DFT results

According to PBE, tetragonal KLaSn2O6 (#123) (+2% (110) biaxial strain) has a V/N of 14.1 Å³/atom. According to LDA, rhombohedral PbSnPSb (#160) has a V/N of 31.3 Å³/atom. According to PBEsol, a sheet of MoSe2 (-1.2% uniaxial strain in its plane, at right angles to a shortest lattice vector) (remark: without LO-TO splitting) has a highest phonon wavenumber at q = 0 (without LO–TO splitting) of 357 1/cm. At the PBE+U level, triclinic K2Mn3Ge5O14 (#2) shows a V/N of 14.7 Å³/atom. According to RPBE, an atomically thin sheet of ordered Cd0.5Mg0.5Cl2 (in-plane ε_xx = ε_yy = +3.2%) has an electron affinity (EA) of 4.03 eV. At the PBEsol level, rhombohedral Hf3Si3N8 (#146) shows a directionally averaged hole effective mass (harmonic mean) of 1.593 mₑ. At the PET-OMat-S (machine-learned potential) level, rhombohedral PbZnS2 (#166) shows a min. optical phonon freq. at Γ (imag. as negative) of -69.49 1/cm. According to PBEsol, orthorhombic ThAu (#63) (+3% (001) biaxial strain) has a V/N of 25.6 Å³/atom. According to LDA, HgBi3 (Pm-3m) (remark: doubtful) has a Fermi velocity averaged over the Fermi surface of 5.854 10⁵ m/s. At the PBEsol level, rhombohedral TiCr3O6 (#146) (uniaxial [1-100] strain of -2%) shows a calculated VBM–CBM gap of 0.00 eV. According to PBE, rhombohedral NiAgAl2 (#160) (-3% (0001) biaxial strain) has an a of 2.767 Å, a lattice constant c of 26.19 Å, a ρ_calc of 6.324 g/cm³, a mean NN distance of 2.593 Å, a shortest bond length from Ni to its first coordination sphere of 2.426 Å and a distance from Ni to its farthest first-shell neighbor of 2.426 Å. According to LDA, Na4SSe (P4/mmm) (-1% biaxial strain in the (001) plane) has a strain energy per atom of 0.713 meV/atom and a direction-averaged in-plane stress σ_ip (positive for tension) of -0.623 GPa.